Calculated properties

ScSbSe (space group P4/nmm) by the Boltzmann equation for a metal (on r2SCAN's electron-phonon coupling, with PBEsol's spin-orbit correction) → electron mean free path λ at 300 K (r2SCAN, with any SOC correction) 9.7 nm, phonon contribution to the electrical resistivity at 300 K at the r2SCAN level, with any spin-orbit coupling (SOC) correction included 17.35 μΩ cm, r2SCAN square-wire resistivity ρ (w = 8 nm, T = 300 K, any SOC correction included) 25.0 μΩ cm, τ_Drude (300 K, r2SCAN, SOC-corrected where applicable) 11.4 fs, resistivity along the most resistive direction divided by that along the least resistive (r²SCAN, any spin-orbit correction included) 18.90, lowest principal value of ρe-ph at 300 K from r2SCAN with any correction for spin-orbit interaction 11.87 μΩ cm
TaW3 (space group Immm) by the Boltzmann equation for a metal (on r2SCAN's electron-phonon coupling, with PBEsol's spin-orbit correction) → electron mean free path λ at 300 K (r2SCAN, with any SOC correction) 25.6 nm, phonon contribution to the electrical resistivity at 300 K at the r2SCAN level, with any spin-orbit coupling (SOC) correction included 5.02 μΩ cm, r2SCAN square-wire resistivity ρ (w = 8 nm, T = 300 K, any SOC correction included) 19.7 μΩ cm, τ_Drude (300 K, r2SCAN, SOC-corrected where applicable) 25.8 fs, resistivity along the most resistive direction divided by that along the least resistive (r²SCAN, any spin-orbit correction included) 1.10, lowest principal value of ρe-ph at 300 K from r2SCAN with any correction for spin-orbit interaction 4.83 μΩ cm